Calculations on Ru4PdSi5 (P4/mmm, tetragonal) with GGA-PBEsol yield a lowest zone-center optical phonon frequency (negative if imaginary) of 58.04 cm⁻¹. Calculations on Mn substituting for Nb in L12 NbRu3 (Pm-3m) (1 in 8) with AM05 yield a density of states within about 0.4 eV of the Fermi energy of 1.105 states/eV per atom, a spin polarization near E_F of 1.39 % and a largest single-site spin moment (m_max) of 1.568 μ_B. Calculations on the (010) surface of MgRhSi2 (Cmcm) (17.9 Å film) with LDA yield a density of states within about 0.2 eV of the Fermi energy of 0.250 states/eV per atom. With GGA-PBEsol, we obtain for Sr6As2PAt3 (C2/m) an E_f of -1.43 eV per atom. With GGA-PBEsol, we obtain for an arsenic dopant on an antimony site in ScPd6Sb (P4/mmm, tetragonal) (1 in 4) a density of states within about 0.4 eV of the Fermi energy of 0.458 states/eV per atom. With SevenNet-0+D3(BJ) (machine-learned potential), we obtain for Ti2Pd2InBi (I-42d) an E_f of -0.38 eV per atom. With r²SCAN, we obtain for Sn3TeSe3(100) surface (P2_1/m, monoclinic) (8.8 Å film) a surface energy per unit area of 0.11 J/m^2. With vdW-DF, we obtain for an iodine dopant on a tellurium site (next to 1 As and 2 Sb) in SbAsTe3 (Pnma, orthorhombic) (1 in 24) (remark: doubtful: it includes the strain energy of another functional's geometry) an energy of substitution of -0.46 eV. Calculations on a tantalum dopant on a silver site in chalcopyrite AgInTe2 (12.5% Ta) with r²SCAN yield a lattice parameter a of 6.546 angstrom, a unit cell dimension c of 12.90 angstrom, an average distance from the dopant site to its 4 nearest neighbors of 2.676 angstrom and a ΔV_atom/V_atom of 1.492 %. With r²SCAN, we obtain for a sodium dopant on a lead site (site 1 of 3) in ordered PbS0.4Te0.6 (R-3m, rhombohedral) (1 in 20) a lattice parameter a of 4.439 angstrom, a unit cell dimension c of 54.51 angstrom, an average distance from the dopant site to its 6 nearest neighbors of 3.201 angstrom and a ΔV_atom/V_atom of -1.012 %. Calculations on neutral antisite iron on the tantalum sublattice in Ba3FeTa2O9 (P-3m1, trigonal) (30-atom cell, from the pure elements) with r2SCAN+rVV10 (remark: doubtful: it includes the strain energy of another functional's geometry) yield a formation energy of 4.79 eV. With DD-RSH-CAM, we obtain for a neutral Nb vacancy (4-fold site) in ZnTiNb2O8 (P2) (24-atom cell) (remark: doubtful) a calculated largest eigenvalue gap in the neighborhood of the Fermi level of 2.263 eV. Calculations on a neutral tantalum monovacancy (next to 2 Ti) in TiTa5Pt2 (P-4m2, tetragonal) (32-atom cell) with r²SCAN yield a max. displacement of host atoms of 0.161 angstrom. Calculations on Y3Co2Sn3 (P-1, triclinic) with HSE06 yield a density of states within about 0.4 eV of the Fermi energy of 0.432 states/eV per atom. Calculations on a gallium dopant on a tin site in Cs2Au2SnS4 (C2/c, monoclinic) (1 in 4) with GGA-PBEsol yield a total magnetic moment per cell of 0.986 μ_B. Calculations on Ca2Zn3(100) surface (Immm, orthorhombic) (6.6 Å film) with BEEF-vdW yield a density of states within about 0.2 eV of the Fermi energy of 0.674 states/eV per atom. Calculations on RbSO2H (C2/m, monoclinic) with HSE06 yield a calculated largest eigenvalue gap in the neighborhood of the Fermi level of 4.841 eV and a calculated energy gap between occupied and unoccupied states of 4.841 eV. With r²SCAN, we obtain for CaMgAg5 (I-4m2, tetragonal) a density of states within about 0.4 eV of the Fermi energy of 0.352 states/eV per atom. Calculations on Ru substituting for Ge in Sr2GeO4 (P21/c) (1 in 4) with HSE06 yield a calculated energy gap between occupied and unoccupied states of 2.682 eV. Calculations on RaAgSF (P4/nmm, tetragonal) with GGA-PBEsol yield a conduction-band effective mass of 0.26 m_e. With HSE06, we obtain for WB2 (R-3m, rhombohedral) a density of states within about 0.4 eV of the Fermi energy of 0.238 states/eV per atom. With r²SCAN, we obtain for a neutral Pd vacancy (8-fold site) in Sr3Pd4Bi2Sb2 (P-3m1) (44-atom cell) a density of states within about 0.4 eV of the Fermi energy of 0.385 states/eV per atom. With PBEsol+DMFT, we obtain for a manganese dopant on an aluminum site in L21 TaCo2Al (1 in 8) a highest long-lived on-site d-electron moment in the paramagnetic (PM) phase of 3.571 μ_B and a largest instantaneous d-electron local moment of 3.726 μ_B. Calculations on neutral antisite titanium on the aluminum sublattice (11-fold site) in TiIrAl5 (P4/mmm, tetragonal) (28-atom cell, from the pure elements) with TPSS (remark: doubtful: it includes the strain energy of another functional's geometry) yield a formation energy of 0.20 eV. With r²SCAN, we obtain for a strontium dopant on a lanthanum site in LaCoIn5 (P4/mmm, tetragonal) (1 in 4) (remark: doubtful) an energy of substitution of 0.87 eV. Calculations on MgHfSn2(10-10) surface (R-3m, rhombohedral) (4.8 Å film) with GGA-PBEsol yield a surface energy per unit area of 0.88 J/m^2. With r2SCAN+SOC, we obtain for the (010) surface of Sr2AgGa (Amm2) (6.8 Å film) a vacuum work function of 3.01 eV. Calculations on a gold dopant on a cobalt site in LaCo (R-3m, rhombohedral) (1 in 14) with MS-PBEl (remark: doubtful: it includes the strain energy of another functional's geometry) yield an energy of substitution of -0.97 eV. With LDA, we obtain for AgCu6 (Immm, orthorhombic) a calculated energy band gap of 0.00 eV. With GGA-PBEsol, we obtain for Sr2PdSn3 (Fmmm, orthorhombic) a density of states within about 0.4 eV of the Fermi energy of 0.454 states/eV per atom. Calculations on Ag3Cu2Al3(11-20) surface (P3m1, trigonal) (5.7 Å film) with LDA yield a vacuum work function of 4.29 eV. With HSE06, we obtain for the (010) surface of Lu2S2Te (Immm) (13.1 Å film) a calculated min. direct gap of 2.740 eV.